Formula & Symmetry & Case & Theory & Remark & Result \\
\hline
germanium replacing one molybdenum atom 2.3 Å below the tetragonal MoSi$_2$(110) surface terminated by molybdenum and silicon & - & - & RPBE on rescaled rev-vdW-DF2 geometries & the same calculation in rev-vdW-DF2 missed its lab check on pure metals; metastable, as a structure with a displaced host atom lies lower & energy to replace one molybdenum atom with germanium using the elemental solids as reservoirs 3.96 eV; E$_{seg}$ (vs. equivalent site 4.6 Å deep, negative when this site is preferred) -0.94 eV \\
indium zinc oxide (amorphous, 2 In per 1 Zn) & - & O atom (bonded to 3 In and 1 Zn; 2.77 Å from the defect) at interstitial H (charge -1; as a hydroxyl; nearest metals Zn at 2.3 Å, Zn at 2.5 Å, In at 2.7 Å, In at 2.9 Å and In at 2.9 Å) & DFT-r2SCAN & such values missed their lab check; a learned potential made the glass; it may ionize in a larger cell; metals trap two of the electrons, and in HSE06 such forms are almost never as stable as charge +1; includes a lasting rearrangement of the glass & ¹⁷O quadrupole coupling constant (C_Q) 0.35 MHz; η$_Q$ 0.73 \\
Si(100)-(2×1), with one H on each dimer atom & - & etch step F2(g) → F (on a further Si) + F (on the site's own Sn and its neighbour Si), with the surface's Sn-Si parted (the first reaction of F2 near the Sn-Si back bond of (*Si)2(*SiH)SnH; Sn in place of the reacting Si atom), 1.18 nm² cell & r2SCAN+rVV10 & - & shift in the cell's outward dipole moment in the adsorbed-product state, referenced to the surface before the step -0.13 e Å \\
bare Ru(0001) & - & reaction H2 → H* + H* (dissociative adsorption), 1.01 nm² cell & r2SCAN+rVV10 & not checked against measurements & E$_{ads}$ before reaction (negative = bound) -0.68 eV; E$_{rxn}$ (product vs. separated reactants) -1.38 eV; reaction energy relative to the separated reactants, product at the best site found -1.43 eV \\
reactant complex of the gas-phase reaction HfCpCl3 + Si(NH2)4 → Hf(NH2)CpCl2 + SiCl(NH2)3 & - & singlet; second reactant: a molecular model of an amino group; surface modeled: silicon nitride & ωB97X-D3(BJ) & - & d(Si–Cl) for the bond formed by the reaction 3.34 Å; silicon-chlorine bond order from Mayer analysis for the bond that the reaction forms 0.05 \\
SiH$_2$I$_2$ adsorbate on a clean TiO$_2$(101) substrate (anatase phase) & - & intact molecule, surface coverage 0.86 nm^-2 & HSE06-D3//r2SCAN+rVV10 & not checked against measurements; at best metastable, as a reacted form is lower in r2SCAN+rVV10 & E$_{slab}$+ads − E$_{slab}$ − E$_{ads}$,free -1.19 eV \\
F-substituted β-Ga$_2$O$_3$ (C2/m, F on O sites, F/(F+O) = 5.56 at.%, 3.2×10²¹ cm⁻³) & - & periodic array of neutral dopants, site beside 3 Ga (1 of them tetrahedral), at the undoped r2SCAN lattice, site symmetry m & DFT-r2SCAN & not checked against measurements; another form is close in energy, and other methods may prefer it & Δ$_{SOC}$(E$_F$ − E$_C$) for the undoped host with rigid bands at the same electron concentration n 0.000 eV \\
bixbyite In$_2$O$_3$ & - & pair made of a hydrogen interstitial and nitrogen replacing oxygen, charge 0, C1 symmetry, local vibrational mode: the highest of 4, mainly a stretch of N-H & PBEsol at r2SCAN's lattice & - & harmonic vibrational frequency 3169 1/cm \\
clean (100) face of TiN versus amorphous Si$_3$N$_4$ carrying 4.3 NH$_2$ and 4.3 NH groups per square nanometer & - & initial uptake of (1-ethyl-1,4-cyclohexadiene)(ethylbenzene)ruthenium after the inhibitor butanethiol (100 Pa; a full layer wherever it stays), at 10 Pa precursor & transition-state theory on r2SCAN+rVV10 (no better than guessing on published processes) & this method missed its lab check on sticking probabilities; first steps on ideal surfaces, not a film's selectivity; one patch of a glass that a learned potential made; the limits are for a further step that takes 1 s or no time; the slab has a lower form; this approach missed its lab check on selectivity; uptake on Si3N4 is rough; uptake on TiN(100) may be too low & lower limit of log10(uptake rate on TiN(100) / uptake rate on Si$_3$N$_4$) at 150 °C -60.9; upper bound on log10(r_TiN(100)/r_Si$_3$N$_4$) at 150 °C -58.7 \\
Mg-substituted polar orthorhombic HfO$_2$ with Mg on 3.12% of cation sites and 1.56% of the O sites vacant to compensate it & - & cell and ions relaxed to zero stress, single Hf$_{31}$MgO$_{63}$ SQS cell & r2SCAN+rVV10 & not checked against measurements & cell parameter a 5.223 Å; b-axis lattice constant 5.015 Å; lattice constant c 5.055 Å \\
a-SiO$_2$ slab with 4.1 surface OH per nm² & - & reaction O-H* + Ru(C6H6)(chd) → O-Ru(chd)(C6H6·H)* (Ru(C6H6)(chd) = (benzene)(1,3-cyclohexadiene)ruthenium), 1.45 nm² supercell & HSE06-D3(BJ)//r2SCAN+rVV10 & not checked against measurements; one patch of a glass that a learned potential made; the slab has a lower form & reaction energy with the products still adsorbed, referenced to the separated reactants -0.11 eV \\
InGaZnO$_4$ & P2/m & selenium replacing oxygen, Ga and Zn ordered in rows, charge +1, spin 1/2, on the O site with 2 Ga and 2 Zn at a mean 2.03 Å, about Cs symmetry, nucleus: Ga with 3 O at 1.81 to 1.88 Å and 1 Se at 2.33 Å, 2.33 Å from the atom with the most spin, mean of 2 alike & DD-PBE0 on HSE06 geometries & this charge is never the stable one & Voronoi spin population of the atom -0.004 electrons \\
O-loss channel forming MoOCl$_2$(AsH$_3$)⁻ in DEA to gaseous MoO$_2$Cl$_2$(AsH$_3$) & - & - & r2SCAN-D4//ωB97X-D3(BJ) & not checked against measurements & thermochemical threshold at 0 K 4.12 eV \\
the gas-phase dissociative electron attachment e⁻ + GeO(OH) → GeO⁻ + OH & - & - & B2GP-PLYP-D3(BJ)//ωB97X-D3(BJ) & not checked against measurements & thermochemical threshold at 0 K 1.19 eV \\
clean W(110) surface & - & reaction HfI4 → HfI3* + I* at a full inhibitor layer of pyridine (bound by pyridine → C5H4N* + ½ H2; 4.7 per nm²), 1.48 nm² supercell & rev-vdW-DF2//r2SCAN+rVV10 & not checked against measurements; from a constrained structure, not a true saddle; the inhibitors move aside, over an unknown barrier & apparent activation energy relative to the separated reactants 0.31 eV; E$_{TS}$ − E$_{IS}$, with the adsorbed state as initial state (IS) 0.74 eV; ΔE$_{TS}$, inhibited minus uninhibited surface, each at its best site 5.01 eV \\
Y_Hf–V_O pair at the 180° domain wall lying in the (100) plane of the polar o-phase (Pca2₁) of HfO$_2$ & - & wall: tetragonal pattern retained and polar layers in register, charge: +1, defect positions: (0.5, 0, 0.5) and (0.25, -0.25, 0.25) in nonpolar parent cell, site: O (CN 3), wall area per complex: 51 Å² & HSE06 on r2SCAN+rVV10 geometries & not checked against measurements; the wall slides freely from some places; the fixed cell favours places midway through a step; uncorrected for its images' field, which can attract the wall & defect-to-DW binding energy (positive means attraction) 0.443 eV \\